DFT results

crystal  space group  functional  result  observed
LiCuSi  P6_3/mmc  r²SCAN  net magnetic moment 0.0 μB/atom  -
BeSe  R3m  HSEsol  net magnetic moment 0.0 μB/atom  -
BiIrBr  P-3m1  HSE06  calculated least direct gap 1.79 eV  -
LiOH·H2O  Cm  r2SCAN+rVV10  density 1.57 g/cm³; energy above competing phases 43 meV/atom; cohesive energy 3.73 eV/atom  LiOH(H2O) (C2/m): density = 1.51 g/cm³ (293 K)